{"compound": "Hg2Zn3S3Te2", "space_group": "Cm, No. 8", "method": "hybrid DFT (HSE06)", "mean distance from Hg to its 4 nearest neighbours [Å]": 2.682}
{"compound": "CdHgZn4S2Te4", "space_group": "C222", "method": "hybrid DFT (HSE06)", "mean distance from Hg to its 4 nearest neighbours [Å]": 2.797}
{"compound": "Hg5SSeTe3", "space_group": "Cm, No. 8", "method": "DFT (r2SCAN)", "mean distance from Hg to its 4 nearest neighbours [Å]": 2.760}
{"compound": "CdZnHg2SeTe3", "space_group": "Cm", "method": "DFT (r2SCAN)", "mean distance from Hg to its 4 nearest neighbours [Å]": 2.803, "mean distance from Zn to its 4 nearest neighbours [Å]": 2.620}
{"compound": "La2Pd2ZnHgGa4", "space_group": "C222, No. 21", "method": "DFT (r2SCAN)", "mean distance from Hg to its 4 nearest neighbours [Å]": 2.669}
{"compound": "ZnHgSSe", "space_group": "Cc, No. 9", "method": "DFT (r2SCAN)", "mean distance from Hg to its 4 nearest neighbours [Å]": 2.619, "mean distance from Zn to its 4 nearest neighbours [Å]": 2.397}
{"compound": "CdHgZn4Se2Te4", "space_group": "C2, No. 5", "method": "hybrid DFT (HSE06)", "mean distance from Hg to its 4 nearest neighbours [Å]": 2.748, "mean distance from Cd to its 4 nearest neighbours [Å]": 2.736}
{"compound": "Cd3Hg3S2Se4", "space_group": "P1, No. 1", "method": "DFT (r2SCAN)", "mean distance from Hg to its 4 nearest neighbours [Å]": 2.647}
{"compound": "Hg4S2SeTe", "space_group": "Cm, No. 8", "method": "DFT (r2SCAN)", "mean distance from Hg to its 4 nearest neighbours [Å]": 2.672}
{"compound": "Cd4ZnHgSe6", "space_group": "Cm, No. 8", "method": "DFT (r2SCAN)", "mean distance from Hg to its 4 nearest neighbours [Å]": 2.684, "mean distance from Zn to its 4 nearest neighbours [Å]": 2.501}
{"compound": "MgHg3S2SeTe", "space_group": "Cm, No. 8", "method": "DFT (r2SCAN)", "mean distance from Hg to its 4 nearest neighbours [Å]": 2.665, "mean distance from Mg to its 4 nearest neighbours [Å]": 2.605}